Calculated properties

Crystal & Symmetry & Case & Method & Remark & Result \\
\hline
bare Pt(111) slab & - & surface Pt atom (bonded to H and 9 Pt; level with the adsorbate-free surface's top heavy atom; one of 5 alike) beside reacted SiH4 (split into SiH (on Pt) and 3 × H (on Pt)), adsorbed at an areal density of 0.94/nm² & r2SCAN on r2SCAN+rVV10 geometries & other products may be lower & ground-state partial charge on Pt from Bader analysis -0.02 e; atoms-in-molecules (AIM) charge on Pt with the core vacancy present and its charge counted 0.04 e; highest minus lowest initial-state Pt 4f7/2 core-level shift (CLS) among like atoms 0.10 eV \\
TiB2 & P6/mmm & Pt on B's site & r2SCAN & - & Pt Bader charge -1.83 e; Pt magnetic moment 0 Bohr magnetons; trace of the relaxation volume tensor 18.5 Å^3; d$_{min}$(Pt-B) 1.98 Å; d$_{min}$(Pt-Ti) 2.50 Å \\
tantalum nitride & P-6m2 & Pt-for-Ta substitution & r2SCAN & - & Pt Bader charge -0.21 e; Pt magnetic moment 0 Bohr magnetons; trace of the relaxation volume tensor 2.0 Å^3; d$_{min}$(Pt-N) 2.24 Å; d$_{min}$(Pt-Ta) 2.63 Å \\
Pt interstitial in a-Al$_{2}$O$_{3}$ & - & charge state -1, averaged over the lowest-energy site in each cell & r2SCAN & a learned potential made the glass & net Bader charge of Pt -0.91 e; total magnetic moment 1 Bohr magnetons \\
HfC & Fm-3m & Pt migration by the vacancy mechanism, on Hf's site, paired with a vacancy of Hf & r2SCAN & - & net Bader charge of the Pt atom in the transition state -0.13 e; magnetic moment of Pt at the transition state 0 Bohr magnetons; relaxation volume at the saddle point -2.4 Å^3; shortest Pt-C interatomic distance at the saddle point 2.29 Å \\
Pt on Hf's site in amorphous Hf41Si11N48 & - & mean over sites & r2SCAN & a learned potential made the glass & net Bader charge of Pt -0.52 e; V$_{Bader}$(Pt) 21.9 Å^3; atomic magnetic moment of Pt 0 Bohr magnetons; nearest-neighbour distance from Pt 2.12 Å \\